DFT results

According to HSE06-D3(BJ) on r2SCAN+rVV10 geometries, a 4-layer stack of BN in Ab Bc Ca Bc stacking (site order: bottom to top, uppercase = anion) (remark: not checked against measurements) has an electrostatic potential jump from the vacuum below to the vacuum above of 116.8 mV and a vertical electric polarisation P_2D (upwards taken as positive) of 1.034 pC/m.